Calculated properties

[r²SCAN] TlTaWO6 (Ima2, #46): constant-volume specific heat capacity at 298 K = 0.260 J/g·K
[r²SCAN] Cu2ZnSiTeSe3 (Cm, #8): constant-volume specific heat capacity at 298 K = 0.319 J/g·K
[r2SCAN+U] ZnNiAl4O8 (R3m, #160): constant-volume specific heat capacity at 298 K = 0.657 J/g·K
[r²SCAN] Ra2PbO4 (I4/mmm, #139): constant-volume specific heat capacity at 298 K = 0.215 J/g·K
[r²SCAN] Hf2ZrGeO8 (I-42m, #121): constant-volume specific heat capacity at 298 K = 0.339 J/g·K
[r²SCAN] Lu15ScO24 (C2, #5): constant-volume specific heat capacity at 298 K = 0.263 J/g·K
[r²SCAN] Bi2(SeO3)3 (P21/c): constant-volume specific heat capacity at 298 K = 0.343 J/g·K
[r²SCAN] Mg2V2O7 (C2/m, #12): constant-volume specific heat capacity at 298 K = 0.759 J/g·K
[r2SCAN+rVV10] Ag(AsF6)2 (P-1): constant-volume specific heat capacity at 298 K = 0.599 J/g·K
[r2SCAN+rVV10] Sn(SO4)2·2H2O (P21/c, #14): constant-volume specific heat capacity at 298 K = 0.662 J/g·K
[r2SCAN+rVV10] C6H8MnN10O2 (Aea2, #41): constant-volume specific heat capacity at 298 K = 0.920 J/g·K
[r²SCAN] Nd3MnAlS7 (P63, #173): constant-volume specific heat capacity at 298 K = 0.368 J/g·K
[r²SCAN] CsIn3 (I-4m2): constant-volume specific heat capacity at 298 K = 0.206 J/g·K
[r2SCAN+rVV10] ZnTe (P6422, #181): constant-volume specific heat capacity at 298 K = 0.250 J/g·K
[r2SCAN+U] Bi12MnO20 (C2, #5): constant-volume specific heat capacity at 298 K = 0.240 J/g·K
[r2SCAN+rVV10] RbLiSe (P4/nmm, #129): constant-volume specific heat capacity at 298 K = 0.408 J/g·K